AgCuHgSe2SiTe2 (Aem2) was studied in DFT-PBEsol (remark: doubtful: the cell and its end members may not have kept one structure), where its energy of mixing from Cu2HgSiSe2Te2 and Ag2HgSiSe2Te2 in the Aem2 structure equals -11.00 meV/atom.
Within DFT-PBEsol, a neutral vacancy on the Zr sublattice in MoS8SnZr2 (C2/m) (cell size N_atoms = 24) is found to have a density of states within about 0.4 eV of the Fermi level of 0.391 states/eV per atom.
Within DFT-PBEsol, substitutional P on the O site (site 4 of 4) in Al4O7Sn (Pmn2_1) (site fraction 1/28) (remark: doubtful) is found to have a theoretical widest gap near the Fermi level of 2.024 eV.
GaHf2Mn3 (10-10) (P6_3/mmc) (12.7 Å slab) was studied in DFT-HSE06, where its work function equals 4.12 eV.
AlIn2P3 (Cmc2_1) was studied in PET-OMat-S (machine-learned potential), where its volume equals 24.4 Å³/atom.
Within rMS-RPBEl, substitutional Mo on the Nb site in BiNbO4 (bismuth niobate) (C2/c) (site fraction 1/4) (remark: doubtful: it includes the strain energy of another functional's geometry) is found to have a substitution energy of 3.14 eV.
Substitutional P on the O site (next to 5 Li and 1 Nb) in cation-ordered rock-salt lithium orthoniobate (site fraction 1/16) was studied in DFT-HSE06, where its mean distance from the doped site to its 6 nearest neighbours equals 2.416 Å and its change in volume per atom equals 9.702 %.
NiPd2Te4 (C2/m) was studied in DFT-r2SCAN, where its shortest distance between two atoms equals 2.642 Å.
Within DFT-HSE06, substitutional Ga on the Zn site in Au2MgYZn2 (P-3m1) (site fraction 1/12) is found to have a density of states within about 0.4 eV of the Fermi level of 0.379 states/eV per atom.
AlOTi3 (Cmcm) was studied in DFT-PBEsol, where its formation energy equals -1.36 eV/atom.
Within DFT-PBEsol, L12-ordered Fe3Pt (311) (6.6 Å slab) is found to have a surface energy of 2.58 J/m2.
Within DFT-r2SCAN, CoSb2Sm (P4/nmm) is found to have a density of states within about 0.2 eV of the Fermi level of 1.313 states/eV per atom, a spin polarisation near the Fermi level of 59.69 % and a largest spin moment on one atom of 5.598 μB.
Within DFT-PBEsol, Ca2O3Sr (10-10) (P-3m1) (6.0 Å slab) is found to have a surface energy of 1.84 J/m2.
Ba4Na4Se3SF4 (I4mm) was studied in DFT-HSE06, where its formation energy equals -2.51 eV/atom.
Within DD-r²SCANH, AlRb6Sb3 (P2_1/m) is found to have a theoretical widest gap near the Fermi level of 1.364 eV and a theoretical gap between filled and empty levels of 1.364 eV.
Ga2IrPdSr (P4/nmm) was studied in PET-OMat-S (machine-learned potential), where its elastic constant C44 equals 31.72 GPa, its Poisson's ratio (Hill average) equals 0.417, its longitudinal speed of sound in a polycrystal equals 3.631 km/s, its transverse speed of sound in a polycrystal equals 1.366 km/s and its elastic Debye temperature equals 169.9 K.